Computed values

At the HSEsol level, wurtzite AlN [P63mc] (remark: the highest polar mode's) shows a Γ-point TO mode frequency of 688 cm-1. As measured, it has a zone-centre TO phonon of 670.8 cm⁻¹ (wurtzite, E1, Raman spectroscopy).
At the GGA-PBE level, B1 INa shows a Γ-point TO mode frequency of 103 cm-1. Measurements on it find a zone-centre TO phonon of 117 cm⁻¹ (infrared reflectivity oscillator fit).
According to PBE+D3, ceria (CeO2) [Fm-3m] has a Γ-point TO mode frequency of 267 cm-1. Experimentally, CeO2 (Fm-3m) has a zone-centre TO phonon of 275 cm⁻¹ (fluorite).
At the revPBE level, corundum-type Mg4Ta2O9 [P-3c1] (remark: the highest polar mode's) shows a Γ-point TO mode frequency of 723 cm-1.
According to OFR2, rock-salt PbSe has a Γ-point TO mode frequency of 49.4 cm-1. When it is measured, the zone-centre TO phonon is 44 cm⁻¹ (NaCl type, 77 K).
At the PBE0 level, KLuW2O8 [C2/c] (remark: the highest polar mode's) shows a Γ-point TO mode frequency of 952 cm-1.
At the r²SCANh level, scheelite-type BaO4W (remark: the highest polar mode's) shows a Γ-point TO mode frequency of 822 cm-1.
According to PBE0, rock-salt FNa has a Γ-point TO mode frequency of 239 cm-1. When FNa (Fm-3m) is measured, the zone-centre TO phonon is 248 cm⁻¹ (single crystal).
At the r²SCAN+U level, NiWO4 [P2/c] (remark: the highest polar mode's) shows a Γ-point TO mode frequency of 860 cm-1.
At the GGA-PBE level, cubic GaP shows a Γ-point TO mode frequency of 345 cm-1. When it is measured, the zone-centre TO phonon is 367 cm⁻¹ (zincblende, Raman).
According to r²SCAN+rVV10, spinel Co2O4Zn (remark: the highest polar mode's) has a Γ-point TO mode frequency of 673 cm-1.
According to B3LYP, α-MoO3 [Pnma] (remark: it relaxed far from the starting structure; the highest polar mode's) has a Γ-point TO mode frequency of 1074 cm-1.
At the revPBE+D3 level, rock-salt SeSr [#225] shows a Γ-point TO mode frequency of 141 cm-1. Experimentally, SeSr (Fm-3m) has a zone-centre TO phonon of 141 cm⁻¹.
At the r²SCAN+D4 level, zinc-blende MnS shows a Γ-point TO mode frequency of 292 cm-1.
At the vdW-DF3-opt2 level, oldhamite (CaS) shows a Γ-point TO mode frequency of 234 cm-1. Measurements on it find a zone-centre TO phonon of 229 cm⁻¹.
According to GGA-PBE, LiYF4 [I41/a] (remark: the highest polar mode's) has a Γ-point TO mode frequency of 404 cm-1.
According to DFT-LDA, wulfenite (PbMoO4) [I41/a] (remark: the highest polar mode's) has a Γ-point TO mode frequency of 769 cm-1.
At the PBE+D3 level, 3C-CSi shows a Γ-point TO mode frequency of 794 cm-1. Experiment gives it a zone-centre TO phonon of 796 cm⁻¹ (cubic).
According to rev-vdW-DF2, zinc-blende GaSb [F-43m] has a Γ-point TO mode frequency of 212 cm-1. Experiment gives GaSb (F-43m) a zone-centre TO phonon of 225 cm⁻¹ (infrared absorption maximum).
According to revPBE, monoclinic Ga2S3 [Cc] (remark: the highest polar mode's) has a Γ-point TO mode frequency of 379 cm-1. Experiment gives Ga2S3 (γ, F-43m) a zone-centre TO phonon of 9.45 THz (298 K, infrared reflectivity).
According to DFT-LDA, cubic spinel Ga2O4Zn (remark: the highest polar mode's) has a Γ-point TO mode frequency of 563 cm-1.
At the r²SCAN+rVV10 level, K3YF6 [P21/c] (remark: the highest polar mode's) shows a Γ-point TO mode frequency of 419 cm-1.
According to revPBE, CsCl-type TlBr [Pm-3m] (remark: negative for an imaginary frequency, so the structure is unstable in this method) has a Γ-point TO mode frequency of -24.7 cm-1. Experimentally, it has a zone-centre TO phonon of 43 cm⁻¹ (table mostly at 300 K).
At the vdW-DF2 level, B1 PbTe (remark: negative for an imaginary frequency, so the structure is unstable in this method) shows a Γ-point TO mode frequency of -32.0 cm-1. Measurements on it find a zone-centre TO phonon of 31 cm⁻¹ (NaCl structure).
At the PET-MAD, harmonic, on a structure that the potential relaxed and DFT didn't level, zinc-blende BP [#216] shows a Γ-point TO mode frequency of 802 cm-1. As measured, it has a zone-centre TO phonon of 98.8 meV.
According to r²SCAN+D4, orthorhombic S3SnZr [#62] (remark: the highest polar mode's) has a Γ-point TO mode frequency of 335 cm-1.
According to vdW-DF2, rock-salt EuS [Fm-3m] has a Γ-point TO mode frequency of 176 cm-1. Measurements on it find a zone-centre TO phonon of 186.5 cm⁻¹ (cubic, 2 K, IR measurement).
According to HSE06+D3, MgFe2O4 [Imma] (remark: D3 may have made this false; the highest polar mode's) has a Γ-point TO mode frequency of 712 cm-1.
At the r2SCAN meta-GGA level, calomel (ClHg) (remark: the highest polar mode's) shows a Γ-point TO mode frequency of 231 cm-1.
At the r²SCAN+D4 level, monoclinic Ba2CuO6Te [#12] (remark: the highest polar mode's) shows a Γ-point TO mode frequency of 703 cm-1.
At the revPBE level, zinc-blende AlP shows a Γ-point TO mode frequency of 422 cm-1. In experiments on it, the zone-centre TO phonon is 54.6 meV (300 K).
At the r²SCAN-L level, diamond cubic Si shows a Γ-point TO mode frequency of 515 cm-1 and an ω_LO(Γ) of 515 cm-1. In experiments on Si (Fd-3m), the zone-centre TO phonon is 517 cm⁻¹ and the zone-centre LO phonon is 520 cm⁻¹ (single crystal, wafer substrate, Raman).